We ran GGA-PBEsol on Ag substituting for Pt (10-fold site) in YScPt2 in P21/m (1 in 16) and found that its density of states within about 0.4 eV of the Fermi energy is 0.541 states/eV per atom.
We ran GGA-PBEsol on TaAsSe in Immm and found that its density of states within about 0.4 eV of the Fermi energy is 0.539 states/eV per atom.
We ran GGA-PBEsol on a neutral hydrogen interstitial defect in AuNi4Ti in F-43m (periodic cell with 24 atoms) and found that its density of states within about 0.4 eV of the Fermi energy is 0.722 states/eV per atom.
When CuZn2GaSe4 in R3m is calculated with r²SCAN+D4, the density of states within about 0.4 eV of the Fermi energy is 0.198 states/eV per atom.